Calculated properties

Mg2CdHgTe4 (I-4) by r2SCAN => single-crystal elastic constant C44 19.37 GPa, ν_H 0.342, longitudinal sound velocity v_l (polycrystalline) 3.304 km/s, shear sound speed (polycrystalline) 1.618 km/s, θ_D^el 166.2 K